First-principles data

* bond scission of adsorbed RhCl(CO)2 that gives Rh(CO)2* and Cl* on rhodium (111): rev-vdW-DF2 length of the breaking Rh-Cl bond in the transition state 3.29 Å, ν‡ (magnitude of the imaginary frequency, fixed slab) 77 cm-1, net Bader charge on the adsorbate in the activated complex -0.58 e, zero-point energy correction to the forward activation energy -0.01 eV
* elementary step RhCl(CO)2* + AlI2* → Rh(CO)2* + AlClI2* on Al/Rh-terminated RhAl(110): rev-vdW-DF2 (remark: close to its periodic image, so may depend on the cell's size) length of the breaking Rh-Cl bond in the transition state 2.73 Å, Cl···Al distance in the TS geometry (bond making) 3.62 Å, ν‡ (magnitude of the imaginary frequency, fixed slab) 77 cm-1, net Bader charge on the adsorbate in the activated complex -0.61 e, zero-point energy correction to the forward activation energy -0.01 eV